First-principles data

C5H5NS3 (space group P-1) / HISS / calculated minimum direct band gap 3.183 eV
ThTeF2 (space group Pmmn, #59) / DFT (PBEsol) (remark: doubtful) / mh* (harmonic average over directions) 0.472 m₀
C6H8B2Te4 (space group P-1, #2), at 2 GPa / DFT-LDA / effective mass of electrons 0.88 m₀
Au5Pd2Zn (space group I4/mmm) / r2SCAN meta-GGA (remark: doubtful) / length of lattice vector c 15.45 Å
weberite-type NbLa3O7 (space group Pnma, #62), +2.4% biaxial strain in the (100) plane, other dimensions held / optPBE-vdW / mh* (harmonic average over directions) 3.388 m₀
Zr2MoGe6 (space group C222) / r2SCAN meta-GGA / mean atomic volume 17.0 Å^3/atom
GeSc2Te4 (space group I-4m2, #119) / optB88-vdW (remark: without LO-TO splitting) / highest-frequency Γ mode without LO–TO splitting 212 1/cm
Cu4La4O4SSe3 (space group P4mm, #99), -0.8% uniaxial strain along [110] / HSE06 hybrid DFT / effective mass of electrons 0.49 m₀